Simulation summary

At the r2SCAN+rVV10 level, the reaction SiH3(NiPr2) → SiH3* + NiPr2* (dissociative adsorption) on bare TiN film surface, (100) orientation (in-plane supercell area 1.16 nm²) (remark: its electronic state is in doubt) shows a R(Si-N) in the transition-state geometry, bond broken of 2.70 Å and a lower bound on the imaginary mode frequency at the first-order saddle point of 69 cm⁻¹.